Calculated properties

## RbV4O8 [I4/m]
r2SCAN meta-GGA results
density: 4.73 g/cm³
energy above competing phases: 20 meV/atom
cohesive energy: 5.85 eV/atom
states at Fermi level: 0.46 per eV per atom

## Cu8Sn3AsS12 [P1, No. 1]
B3LYP results
density: 4.30 g/cm³
energy above competing phases: 33 meV/atom

## La8TiIr24Al15 [Cmm2, No. 35]
r2SCAN meta-GGA results
density: 12.16 g/cm³
energy above competing phases: 45 meV/atom
cohesive energy: 6.35 eV/atom
states at Fermi level: 0.56 per eV per atom

## double perovskite strontium yttrium niobate
r2SCAN meta-GGA results
density: 5.34 g/cm³
energy above competing phases: -34 meV/atom
cohesive energy: 6.49 eV/atom